| crystal | system | functional | remark | E_form using solid Ru and CH4, H2O and H2 gases as references [eV] |
|---|---|---|---|---|
| Ru(C5H7O2)2 adsorbed on the (10-15) facet of Ru | acac: acetylacetonate | RPBE//rev-vdW-DF2 | the same calculation in rev-vdW-DF2 missed its lab check | 11.66 |